1. amorphous In-Zn oxide (In:Zn = 1:1), In atom (with a share of the trapped electrons; neighbours O at 2.14, 2.18, 2.25 and 2.38 Å; nearest metal In at 3.00 Å; 1.71 Å from the defect) at an O vacancy with one H 2.2 Å away (charge -1; as H on metal; the missing O was bonded to 2 In and 1 Zn; the metals nearest to the vacant site are Zn at 1.7 Å, In at 1.7 Å, In at 1.9 Å, Zn at 3.1 Å and Zn at 3.5 Å): r2SCAN meta-GGA (remark: such values missed their lab check, which had only other elements; a learned potential made the glass; it may ionize in a larger cell; metals trap two of the electrons, and in HSE06 such forms are almost never as stable as charge +1) QCC C_Q for In-115 -225 MHz, EFG asymmetry parameter η 0.45
2. a-InGaZnO (In:Ga:Zn = 4:1:1), In atom (bonded to 5 O; 3.92 Å from the defect) at an O vacancy with one H 4.0 Å away (charge -1; as H on metal; the missing O was bonded to 4 In; the metals nearest to the vacant site are In at 1.7 Å, In at 1.9 Å, In at 2.0 Å, Zn at 3.7 Å and Ga at 3.8 Å): LAK on r²SCAN geometries (remark: such values missed their lab check, which had only other elements; a learned potential made the glass; metals trap two of the electrons, and in HSE06 such forms are almost never as stable as charge +1) QCC C_Q for In-115 -147 MHz
3. amorphous In-Zn-O with In:Zn = 2:1, In atom (bonded to 5 O; 2.71 Å from the defect) at interstitial H (charge -1; as H on metal; nearest metals Zn at 1.6 Å, Zn at 2.4 Å, In at 2.7 Å, In at 3.3 Å and In at 3.4 Å): HSE06 on r²SCAN geometries (remark: such values missed their lab check, which had only other elements; a learned potential made the glass; usually not the lowest form at this charge; the sign means little, as η is near 1) QCC C_Q for In-115 233 MHz
4. a-InGaZnO (In:Ga:Zn = 2:3:1), In atom (with a share of the trapped electrons; neighbours O at 2.15, 2.20, 2.33 and 2.57 Å; nearest metal In at 2.88 Å; 3.06 Å from the defect) at interstitial H (charge -1; as a hydroxyl; nearest metals Ga at 2.4 Å, Ga at 2.8 Å, Zn at 2.8 Å, In at 2.9 Å and In at 3.1 Å): r2SCAN meta-GGA (remark: such values missed their lab check, which had only other elements; a learned potential made the glass; it may ionize in a larger cell; metals trap two of the electrons, and in HSE06 such forms are almost never as stable as charge +1; includes a lasting rearrangement of the glass) QCC C_Q for In-115 187 MHz, EFG asymmetry parameter η 0.75